Calculations on a nearest-neighbor La_{Zr}–Si_{Zr} pair in monoclinic zirconium(IV) oxide (defect charge of -1) with DFT-r2SCAN (remark: such values missed their lab check) yield an initial-state O 1s BE shift vs. pristine bulk (one atom at 1.4 Å from the defect center, lower-valued of 2 distinct environments there) of 0.04 eV, an initial-state O 1s core-level binding energy shift relative to the pristine crystal for an atom 1.4 Å from the defect center (higher value of 2 inequivalent site types at that distance) of 0.13 eV, a ΔEB(O 1s) w.r.t. perfect bulk (initial-state approx., 1 atom, 2.4 Å from defect center) of 0.24 eV, a ΔEB(O 1s) w.r.t. perfect bulk (initial-state approx., 1 atom, 2.7 Å from defect center) of -0.19 eV, a ΔEB(O 1s) w.r.t. perfect bulk (initial-state approx., 1 atom, 2.8 Å from defect center) of -0.54 eV and a ΔEB(O 1s) w.r.t. perfect bulk (initial-state approx., 1 atom, 3.0 Å from defect center) of 0.23 eV.
With DD-RSH-CAM, we obtain for Ba on Be's site in wurtzite BeO in P63mc (remark: this charge state isn't settled) a nearest-neighbour Ba–O distance, charge state -2 of 2.25 Å, an off-center displacement of Ba (charge state -2) of 0.03 Å, a nearest-neighbour Ba–O distance, charge state -4 of 2.26 Å and an off-center displacement of Ba (charge state -4) of 0.04 Å.
Calculations on (0001)-oriented wurtzite Al0.67Sc0.33N between short-circuited titanium-terminated TiN(111) electrodes (8 cation planes thick, ordered alloy with zigzag chains of the rarer cation, rock-salt TiN strained to fit the film, single domain, with 1/3 O added for each outermost cation at its top interface, polarized away from the top interface) with LDA on r2SCAN+rVV10 geometries (remark: the same calculation in HSE06 missed its lab check; the electrode is strained by up to 5.6%; an interface reacted; sensitive to spin; carriers spilled into the film in r2SCAN+rVV10, so barriers and fields reflect a pinned band edge, not the interface) yield an n-type Schottky barrier with polarisation pointing away from the interface of -0.33 eV, an electron SBH at the interface on the head side of the polarization vector of 1.51 eV, a hole barrier Φh at the interface with negative bound polarization charge of 3.24 eV and a φBp at the interface where P points from the film into the electrode of 1.40 eV.
Calculations on a nearest-neighbor S_{C}–C_{i} pair in 4H-carborundum (4H polytype, charge +1, spin 1/2, on the hexagonal site of C, about C1 symmetry, nucleus: S with 4 Si at 2.14 to 2.20 Å, part of the defect, 2.68 Å from the atom with the most spin) with DD-PBE0 on HSE06 geometries (remark: the isotropic part lacks core polarization) yield a ³³S Fermi contact hyperfine coupling of 23.6 MHz and a dipolar part T of the ³³S hyperfine tensor (A∥ = A_iso + 2T) of 1.74 MHz.
Calculations on the SiH3–H bond-breaking step SiH4* → SiH3* + H* on Si-terminated t-MoSi2(112) with 1.8 C6H6 nm⁻² preadsorbed (A = 1.65 nm²) with optB88-vdW//rev-vdW-DF2 (remark: the same calculation in rev-vdW-DF2 missed its lab check on clean surfaces' barriers; an adsorbed state may be short-lived) yield a reverse activation energy relative to the separately adsorbed products of 1.18 eV.
Calculations on V_O near the a-Y2O3/a-SiO2 interface (distance to interface 1 = 1.7 Å, in a-Y2O3, Y coordination number 4) with HISS (remark: one site in one model; not converged with the cell's size; a lower structure may be missing; the same calculation in HSE06 missed its lab check) yield an effective correlation energy U_eff at charge state +1 of -0.57 eV.
With DFT-r2SCAN, we obtain for In_Cd-doped wurtzite CdS (P63mc, 6.25% of Cd sites, 1.2×10²¹ cm⁻³) (neutral dopant repeated periodically, cell clamped at the dopant-free r2SCAN+rVV10 lattice, SO coupling ignored) (remark: not checked against measurements; the mass is rough, as the band is strongly mixed) a doped-to-undoped band velocity ratio at the Fermi surface, corrected for supercell band folding of 0.94.
Calculations on interstitial H in amorphous In-Ge-O with an In/Ge atomic ratio of 5/1 (realization no. 4 of the 155-atom cell, electron chemical potential at the CBM, atomic reference ½H2) with DFT-HSE06 (remark: a learned potential made the glass; not checked against measurements; the trap may ionise in a larger cell; includes a lasting rearrangement of the glass) yield a defect formation energy at the lowest-energy site (q = -1, OH beside two trapped electrons) of -0.14 eV.
Calculations on the surface step with line direction [1-10] on the (110) plane of elemental rhodium in #225 (obtained from the unreconstructed stepped (7 7 -1) surface with single-layer steps and 13.2 Å terraces) with LDA on rescaled PBEsol geometries (remark: the same calculation in r2SCAN+rVV10 missed its lab check; not converged with the slab's thickness or the k-mesh) yield an energy to form one repeat length of step edge of 1 meV and a step formation energy β per unit length of 0.3 meV/Å.
With HSE06 on r2SCAN geometries, we obtain for an O atom (bonded to 1 In and 2 Ga; 2.60 Å from the defect) at an O vacancy (charge +2; the missing O was bonded to 2 In and 2 Ga; nearest metals Ga at 1.7 Å, Ga at 2.2 Å, In at 2.5 Å, In at 2.9 Å and Ga at 3.1 Å) in amorphous In-Ga oxide (In:Ga = 1:5) (remark: such values missed their lab check; a learned potential made the glass; includes a lasting rearrangement of the glass) a ¹⁷O quadrupole coupling C_Q (eQV_zz/h) of 5.98 MHz.
Calculations on Pt on Ga's site in zinc-blende GaAs in F-43m (charge 0, spin 3/2, about Td symmetry, nucleus: Ga with 4 As at 2.45 Å, 6.94 Å from the atom with the most spin, mean of 12 alike) with r2SCAN on HSE06 geometries (remark: the ground state is unsure) yield a net unpaired spin inside the atomic Voronoi polyhedron of 0.000 electrons.
Calculations on the reaction Al(CH3)2Br* → Al(CH3)2* + Br* on Al-terminated D023-ZrAl3(110) with optB88-vdW//rev-vdW-DF2 (remark: this method puts whole depositions too far uphill) yield a reaction energy at infinite separation of the adsorbed species of -0.01 eV.